Computed values

| formula | symmetry | functional | result |
|---|---|---|---|
| PtVO4 | No. 109 | r2SCAN+DMFT at 600 K with no U on the anions | photon energy at which an insulator's DMFT absorption coefficient reaches 5 μm⁻¹ 1.1 eV; α_sol (200 nm insulator film, DMFT) 88 %; absorption coefficient at a wavelength of 633 nm from dynamical mean-field theory 28.1 per μm; DMFT-calculated reflectivity R at λ = 633 nm 33 % |
| NaAs | P212121 | DFT (r2SCAN) | calculated Kane energy EP of the lowest direct interband transition 1.01 eV |
| AlTi2O5 | No. 36 | HSE06, on the structure from r2SCAN+U | electronic part of the relative permittivity (εel) 4.79 |
| Mg2HgCdS4 | No. 121 | Boltzmann equation in r2SCAN | relative coherence contribution to the lattice thermal conductivity at room temperature (BTE, r2SCAN) 3.34 %; ratio of maximum to minimum directional lattice thermal conductivity at room temperature from the Boltzmann transport equation with the r2SCAN functional 2.24; minimum principal component of κph(300 K) from the BTE at the r²SCAN level 2.16 W/m-K; mean phonon Γ/ω at room temperature (r2SCAN BTE) 2.27 %; average lattice thermal conductivity at room temperature (r2SCAN) 3.95 W/m-K |